formula, system, theory, remark, result
amorphous In₂O₃, "O atom (neighbours In at 2.10 Å (which has 5 O), In at 2.12 Å (5 O), In at 2.30 Å (6 O), In at 2.30 Å (6 O)), sample 4, generated by quenching, no defect introduced, smeared by 1 eV, energy axis anchored to the peak position measured for ZnO", LAK with a full core hole on r2SCAN geometries, such values missed their lab check; a learned potential made the glass, oxygen K-edge XAS onset (0.25 Mb cross-section threshold) 531.51 eV; centroid energy of the O K-edge absorption spectrum between 528 and 548 eV 538.20 eV; energy position of peak 1 of 3 in the O K-edge X-ray absorption near-edge structure 533.4 eV; energy of the 2nd of 3 maxima in the oxygen K-edge X-ray absorption spectrum 537.8 eV; energy of the 3rd of 3 peaks in the O K-edge XAS spectrum 543.8 eV
bare W(110), "reaction Hf(NMe2)4 → C8H23HfN4* + H* (by C-H scission; Hf(NMe2)4 = tetrakis(dimethylamido)hafnium) at a full inhibitor layer of (diethylamino)trimethylsilane (bound by SiMe3(NEt2) → SiC7H18N* + ½ H2; 2.0 per nm²), 1.48 nm² cell, gas at 10 Pa", transition-state theory on rev-vdW-DF2//r2SCAN+rVV10, "not checked against measurements; an unconfirmed saddle; its electronic state is in doubt; the inhibitors move aside, over an unknown barrier; with estimated vibrations", Arrhenius activation energy for reaction from the adsorbed state (250 °C) 1.33 eV; base-10 logarithm of the unimolecular rate constant from the adsorbed state in s⁻¹ at 250 °C -4.3
"hydroxylated monoclinic HfO₂(-111) surface (2.3 terminal OH/nm², 2.3 bridging OH/nm²)", "S atom (bonded to 2 C, and to Hf of the surface) of intact adsorbed thiophene, coverage 0.76 × 10¹⁴ cm⁻²", r2SCAN ΔSCF on r2SCAN+rVV10 geometries, "its lab check passed, but had no case like this", "S 2p3/2 binding energy (referenced to the vacuum level of the adsorbate-free surface, calibrated to one measured line) 169.40 eV"
interstitial H in a-InGaZnO₄ at a reduced density of 4.75 g/cm³, -, DD-PBE0, a learned potential made the glass; not checked against measurements; in r2SCAN it would probably ionise first at some sites; a larger cell would probably lower r2SCAN's barrier at some sites, "site-to-site standard deviation of the minimum single-hop barrier from metal-bound H to a hydroxyl, q = -1 0.45 eV"